Simulation summary

We ran rev-vdW-DF2 on the reaction Ta((CH3)3CN)(N(CH3)2)3* + H* → Ta((CH3)3CN)(N(CH3)2)2* + HN(CH3)2* on Si-terminated TaSi2(10-12) (remark: this method missed its lab check; the saddle is only one stage's, and another may be higher; DFT didn't follow the whole path) and found that its E_a relative to separately adsorbed reactants is 1.28 eV.
When interstitial O in amorphous In-Ga oxide (In:Ga = 1:5) (at a site where it rests at charge 0 as a peroxide ion, with O bonded to Ga at 2.00 Å, Ga at 2.02 Å, and O bonded to Ga at 1.86 Å, In at 2.52 Å, Fermi level at the conduction band minimum, against ½O2) is calculated with r2SCAN (remark: a learned potential made the glass; not checked against measurements, and a related check on crystals missed; one site in one model), the defect formation energy E^f[X^q] for q = 0 is 0.85 eV and the defect formation energy E^f[X^q] for q = -2 is -1.31 eV.
When the reaction HCl(g) → HCl(surface, split or whole) on Si(110), with one H on each top Si atom, after adsorbing 3.2 HCl per nm² (1.25 nm² cell) is calculated with RPBE//r²SCAN+rVV10 (remark: r2SCAN+rVV10 missed its lab check on metals; a rebuilt layer, which a real surface needn't reach), the avg. reaction energy, zero to current coverage is -0.21 eV and the coverage-averaged reaction energy, 2.4 nm⁻² → this coverage is 0.35 eV.
When the (Si(B)–Va(N)) defect complex in c-boron nitride (charge -2, atom: B with 3 N at 1.57 to 1.62 Å and 1 Si at 1.94 Å, 1.9 Å from the defect) is calculated with r²SCAN ΔSCF (remark: such values missed their lab check, which had only other elements), the ΔBE(B 1s) vs. defect-free bulk is -3.76 eV, the initial-state B 1s binding-energy shift with respect to the pristine crystal is -3.30 eV and the core-hole screening component of the boron 1s XPS chemical shift vs. the defect-free crystal is -0.46 eV.
We ran r²SCAN + T-matrix and Boltzmann transport on the O(As) defect in aluminum arsenide (AlAs) (1×10²⁰ cm⁻³ defects in the -1 charge state, O displaced from the lattice site on relaxation, without phonon–carrier scattering) (remark: this method missed its lab check on dopants that give free carriers) and found that its average inverse relaxation time for phonon-defect scattering at 0.5 THz (mass term only) is 0.0094 ns⁻¹, its average inverse relaxation time for phonon-defect scattering at 1 THz (mass term only) is 0.15 ns⁻¹, its average inverse relaxation time for phonon-defect scattering at 1.5 THz (mass term only) is 0.80 ns⁻¹, its average inverse relaxation time for phonon-defect scattering at 2 THz (mass term only) is 2.7 ns⁻¹, its average inverse relaxation time for phonon-defect scattering at 3 THz (mass term only) is 19 ns⁻¹ and its average inverse relaxation time for phonon-defect scattering at 4 THz (mass term only) is 59 ns⁻¹.
We ran ωB97M-V/SMD//B3LYP-D4 on the aqueous cleavage of the Si-N bond of Si(NH2)2(OH)-NHSiH3 (a cluster model of silicon nitride) by H2O2 (keeping its O-O bond) (3 additional explicit water molecules, 1 M etchant, associative pathway, not the lowest path found) (remark: this method missed its lab check; ωB97M-V's Si-N barriers are far below those from measured etch rates) and found that its ΔG‡(25 °C, largest rise from reactants or any earlier minimum) is 70.5 kJ mol⁻¹.
When a shorted capacitor of tetragonal (P4mm) PbTiO3 (001) between Pt(001) electrodes (17 cation planes thick, ending in PbO, fcc Pt strained to fit the film, abrupt single-domain model, with Sr in place of all the outermost cations at its top interface, polarized away from the top interface) is calculated with TASK on r²SCAN+rVV10 geometries (remark: the same calculation in HSE06 missed its lab check), the φ_Bn at the interface where P points from the electrode into the film is 1.95 eV, the Schottky barrier for electrons Φ_Bn (P toward the contact) is 1.06 eV, the hole barrier height for polarization directed away from the interface is 0.58 eV and the hole Schottky barrier height with polarization pointing toward the interface is 1.47 eV.
When cleavage of the TiCl(OH)–OH bond in gas-phase TiCl(OH)2 is calculated with PBE0-D3(BJ)//ωB97X-D3(BJ) (remark: not checked against measurements), the 0 K bond dissociation energy is 4.92 eV.
We ran r²SCAN+rVV10 on two Sc atoms substituting for Al, paired, at the 180° domain wall on (10-10) in wurtzite AlN (inversion domain boundary of zigzag IDB* type, charge state 0, defect occupying (0.333, 0.667, 0) and (-0.333, 0.333, -0.5) in paraelectric-cell coordinates, wall area per defect 93 Å², wall advancing as a flat plane) (remark: not checked against measurements) and found that its overall migration barrier of the domain wall past the defect in the easier direction is 3.263 eV, its highest overall energy barrier for domain-wall motion past the defect in the harder direction is 3.303 eV and its E_b of the pristine domain wall (same wall area) is 3.109 eV.
When the Ca(Si) defect in β-silicon nitride (q = -2) is calculated with r2SCAN, the separation between the calcium atom and each of its 2 nearest nitrogen atoms is 2.12 Å, the Ca–N bond-stretching stiffness for each of the 2 N atoms closest to Ca is 12.1 eV/Å², the Ca–N distance (3rd to 4th nearest N atoms) is 2.14 Å and the Ca–N bond-stretching force constant k (3rd–4th closest N atoms) is 10.9 eV/Å².
We ran PBEsol on wurtzite AlN doped with 8.33% In on the cation sites ((0001) film, equibiaxial strain -2%, one SQS realization, cell contents Al44In4N48) (remark: not checked against measurements) and found that its open-circuit longitudinal sound velocity along the c axis is 10.42 km s⁻¹.
When one impact of a neutral 6.8 eV Xe atom on bare (111) face of Pt (incident at 30° from the normal, on a line that passes 0.53 Å from Pt at the top and 0.58 Å from Pt 2.3 Å below the top, slab at 0 K, depths below the host's highest atom, negative above it) is calculated with r²SCAN molecular dynamics (remark: one trajectory, not a mean), the substrate kinetic energy E_k at 364.2 fs is 2.40 eV.
When the gas-phase reaction Al(C2H5)2Cp → Al(C2H5)Cp + C2H5 is calculated with PBE0-D3(BJ) (remark: not checked against measurements), the molar reaction enthalpy at 298 K is 284.2 kJ mol⁻¹ and the ΔrS at 298 K, 1 bar is 193 J/(mol K).
We ran PBEsol on HSE06 geometries on the Cr(Si) defect in α-quartz silica (charge +1, spin 1/2, about C2 symmetry, nucleus: O with 2 Si at 1.60 to 1.62 Å, 3.98 Å from the atom with the most spin, mean of 2 alike) and found that its ¹⁷O A_iso is -1.30 MHz, its anisotropic ¹⁷O hyperfine coupling constant b (A∥ = a + 2b) is 0.30 MHz, its eQV_zz/h at the ¹⁷O nucleus is -5.06 MHz and its N↑ − N↓ in the atom's Voronoi cell is -0.001 electrons.
We ran transition-state theory on HSE06-D3(BJ)//r²SCAN+rVV10 on dicarbonyl(methylcyclopentadienyl)(nitrosyl)molybdenum adsorbed on a full inhibitor layer of (dimethylamino)trimethylsilane (bound by SiMe3(NMe2) + H* → SiC3H9* + C2H7N; 2.7 per nm²), less one molecule per cell, on amorphous Al2O3 with 7.2 OH per 100 Å² of surface (A = 1.11 nm², P = 10 Pa) (remark: not checked against measurements; one patch of a glass that a learned potential made; the slab has a lower form; with estimated vibrations) and found that its log10 of the equilibrium site occupancy (fraction of sites) by the intact molecule at 250 °C, neglecting reactions is -7.1.
When the etch step *Ru + *OH + HF(g) → *Ru-F + H2O(g) (HF turning OH into H2O; once the site has reacted with 1 HF) on Ru(0001), with a quarter layer of O in hcp hollows (2×2) (surface unit cell of 1.01 nm²) is calculated with RPBE//r²SCAN+rVV10 (remark: not checked against measurements; a better way to the gas may need less; no saddle was found; the barrier from the intact adsorbed state is unknown), the overall activation energy with desorption included, taken as the largest climb from any state to a later one is 0.75 eV.
We ran RPBE on r²SCAN geometries on Si diffusion via vacancies in zirconium nitride (ZrN) (Fm-3m) (N-site species + V_N pair, chemical-potential range cut off by elemental precipitation or spontaneous vacancies, stability against other compounds not imposed) (remark: the same calculation in r2SCAN missed its lab check; diffusion in real samples may be far faster) and found that its activation energy for diffusion including vacancy formation in the zirconium-rich limit is 3.05 eV and its activation energy for diffusion including vacancy formation in the nitrogen-rich limit is 5.02 eV.
When an O atom (bonded to 1 In and 3 Zn; 3.14 Å from the defect) at interstitial H (charge +1; as a hydroxyl; nearest metals Zn at 2.3 Å, Zn at 2.5 Å, In at 2.6 Å, Zn at 2.9 Å and In at 2.9 Å) in amorphous indium zinc oxide with an atomic In:Zn ratio of 1:1 is calculated with r2SCAN (remark: not checked against measurements; a learned potential made the glass; without the cell's charged background, about 0.2 eV higher per unit of positive charge; with the core hole its sign may differ), the O 1s BE shift (initial state only) vs. mean O BE of the defect-free film is 0.16 eV and the O 1s BE shift (initial state only, same atom, defective minus pristine) is 0.18 eV.
When Ni2ZnGe (Fm-3m) ((111) top surface, current along [10-1], single crystal with fully diffuse surfaces) is calculated with r²SCAN + a Boltzmann size-effect model (remark: not checked against measurements; its bulk resistivity comes from a calculation that missed its lab check), the thin-film resistivity at 295 K and 5 nm thickness is 21.8 μΩ-cm, the thin-film resistivity at 295 K and 10 nm thickness is 18.0 μΩ-cm and the thin-film resistivity at 295 K and 20 nm thickness is 16.0 μΩ-cm.
When gaseous Fe(iPr-amd)3 (iPr-amd: N,N'-diisopropylacetamidinato) is calculated with ωB97M-V//PBE0-D3(BJ) (remark: a ground state's spin is unsure), the energy of the doublet relative to the sextet is 16.3 kJ/mol and the energy of the quartet relative to the sextet is 46.5 kJ/mol.
We ran LAK on r²SCAN geometries on an In atom (bonded to 5 O; to 6 O without the defect; 2.32 Å from the defect) at an O vacancy (charge 0; the missing O was bonded to 1 In and 2 Ga; nearest metals Ga at 1.4 Å, Ga at 1.5 Å, In at 2.3 Å, In at 3.3 Å and In at 3.7 Å) in amorphous InGaZnO4 cooled from the melt at 270 K/ps (remark: such values missed their lab check, which had only other elements; a learned potential made the glass; includes a lasting rearrangement of the glass; the sign means little, as η is near 1) and found that its C_Q(¹¹⁵In) is 127 MHz.
When the sublimation Mn2(C4H14NSi2)4(s) → Mn2(C4H14NSi2)4(g) (C4H14NSi2 has SMILES C[SiH](C)[N-][SiH](C)C) (1 formula unit per primitive cell of the P-1 molecular crystal) is calculated with rev-vdW-DF2 (remark: this method missed its lab check on differences between like compounds; the crystal's bond lengths may be wrong, to judge by measurements; this functional's sublimation energies depend on the pseudopotentials), the static sublimation energy without vibrational contributions is 168.7 kJ mol⁻¹, the latent heat of sublimation at 298 K, estimated by subtracting 2RT from the static energy is 163.7 kJ mol⁻¹, the rigid-molecule static sublimation energy (in-crystal molecular geometry) is 182.6 kJ mol⁻¹ and the energy change on relaxing an isolated molecule from its crystal geometry is -13.9 kJ mol⁻¹.
We ran ωB97M-V//r²SCAN+rVV10 with a CCSD(T) cluster correction on the reaction AsH3(g) + H* → AsH2* + H2(g) (exchange with a surface group; the two bonds swap partners) at a surface Ge atom next to Si on (2×1) phase of H-covered Si(001) (surface cell area 2.36 nm²) (remark: not checked against measurements) and found that its activation barrier relative to the adsorbed state is 2.27 eV, its saddle-point energy relative to the separated reactants is 2.03 eV, its barrier for the back reaction of the adsorbed products is 2.55 eV and its overall reaction barrier, maximum energy rise from any state to a subsequent state, including product desorption is 2.27 eV.
When the gas-phase reaction MoOCl4 + Si(OH)(OSiH3)3 → MoO(OSi(OSiH3)3)Cl3 + HCl (second reactant: a molecular model of a lone silanol; surface modeled: silica) is calculated with r²SCAN-D4//ωB97X-D3(BJ) (remark: not checked against measurements; the new group bends back onto the metal, which a surface may not allow), the ΔH of reaction at 298 K is -28.6 kJ mol⁻¹.
We ran r²SCAN-D4//ωB97X-D3(BJ) on the gas-phase ion-pair dissociation e⁻ + C6F14 → CF3CF2CF2CF2CF2CF2⁺ + F⁻ + e⁻ (parent molecule: perfluorohexane) (remark: not checked against measurements) and found that its thermochemical reaction threshold ΔE(0 K) is 10.75 eV.
We ran scalar-relativistic MP2 on an isolated neutral Te–Lu atom pair (lowest state found, referenced to the free atoms) (remark: not checked against measurements) and found that its potential energy of interaction with the atoms 1.2 Å apart is 121.2 eV, its potential energy of interaction with the atoms 1.3 Å apart is 80.50 eV, its potential energy of interaction with the atoms 1.4 Å apart is 53.49 eV, its potential energy of interaction with the atoms 1.5 Å apart is 35.72 eV, its potential energy of interaction with the atoms 1.6 Å apart is 23.35 eV and its potential energy of interaction with the atoms 1.8 Å apart is 8.387 eV.
When the reaction MoCp2H2 → C10H11Mo* + H* (by C-H scission; MoCp2H2 = bis(cyclopentadienyl)dihydridomolybdenum) at a full inhibitor layer of acetic acid (bound by AcOH → C2H3O* + O* + ½ H2; 3.9 per nm²), less one molecule per cell, on bare Mo(110) slab (1.54 nm² surface unit cell) is calculated with r²SCAN+rVV10 (remark: not checked against measurements; a spectator ligand has slipped on or left its metal; no path to this product was searched; the inhibitors move aside, over an unknown barrier), the reaction energy before product desorption, relative to the separated reactants is -1.35 eV.
When Cl on O's site next to a vacancy of O in monoclinic ZrO2 (P21/c) (charge -2, spin 1/2, on the O site with 4 Zr at a mean 2.21 Å and the O site with 3 Zr at a mean 2.09 Å, about C1 symmetry, nucleus: Zr with 7 O at 2.06 to 2.25 Å, 3.44 Å from the atom with the most spin) is calculated with HSE06 (remark: hardly checked against measurements for such a metal; much of the isotropic part may be the PAW potential's error; the isotropic part is numerically unsure by about 3 MHz; the orbital term is left out, and may be large; the isotropic part lacks core polarization), the smallest-magnitude principal value of the ⁹¹Zr hyperfine tensor is -5.37 MHz, the intermediate-magnitude principal value of the ⁹¹Zr hyperfine tensor is -6.17 MHz and the A(⁹¹Zr) principal value (largest in magnitude) is -6.57 MHz.
We ran r2SCAN on interstitial N at the metastable form of the coincidence interface of C54 TiSi2(001) with N-terminated wurtzite AlN(000-1) (one solute atom per 0.79 nm², matched at 4:9 surface cells, rotated by 0.1°, AlN strained by 2.5% and 1.9%, with a the shortest axis and c the longest) (remark: this method missed its lab check; an idealized interface, with no sites tried inside the AlN; the clean interface may be only metastable; the conductor would break within itself first) and found that its Rice-Wang embrittlement energy per solute atom, signed negative for embrittlers and positive for cohesion enhancers, solute ending up on the TiSi2 fracture surface is 0.27 eV and its ΔW_sep/A, solute on the TiSi2 fracture surface is 0.06 J/m².
We ran HSE06 on r²SCAN geometries on an O atom (of a hydroxyl; neighbours Zn at 1.92 Å (which has 4 O), In at 2.06 Å (5 O); H at 0.991 Å; 0.99 Å from the defect) at interstitial H (charge -1; as a hydroxyl; nearest metals Zn at 2.4 Å, Ga at 2.5 Å, In at 2.5 Å, In at 3.0 Å and Ga at 3.2 Å) in amorphous In-Ga-Zn oxide (In:Ga:Zn = 2:2:1) (remark: such values missed their lab check; a learned potential made the glass; it may ionize in a larger cell; metals trap two of the electrons, and in HSE06 such forms are almost never as stable as charge +1) and found that its oxygen-17 quadrupolar coupling C_Q is 4.95 MHz and its asymmetry parameter η of the electric field gradient tensor is 0.71.
We ran r²SCAN on r²SCAN+rVV10 geometries on a Mo atom (in F5Mo; bonded to 5 F, and to 2 O of the surface) of the adsorbed product of the step MoF6 → MoF5* + F* on bare m-HfO2(-111) surface (surface coverage 0.76 nm⁻²) (remark: the product may have lower forms) and found that its Q_Bader of Mo (ground state) is 2.95 e.
When an isolated pair of neutral Be and Al atoms (lowest electronic state found) is calculated with scalar-relativistic r²SCAN, the HOMO level at 0.6 Å separation is -5.51 eV, the HOMO level at 0.7 Å separation is -5.29 eV, the HOMO level at 0.8 Å separation is -5.16 eV, the HOMO level at 0.9 Å separation is -5.09 eV, the HOMO level at 1 Å separation is -5.06 eV and the HOMO level at 1.1 Å separation is -5.05 eV.